Formula & Case & Functional & Remark & W character of the CBM [%] & Conduction-band-edge spin splitting ΔEc (minority − majority) [eV] \\
\hline
W-doped InGaZnO₄ (R3m, 4% of In sites, 4.9×10²⁰ cm⁻³) & crystal with Ga and Zn in separate layers, periodic array of neutral dopants, at the undoped r2SCAN lattice, site symmetry 3m, no spin-orbit coupling & TASK on r²SCAN geometries & not checked against measurements; dopant states pin the Fermi level, so the carrier count is an estimate & 14 & 0.086 \\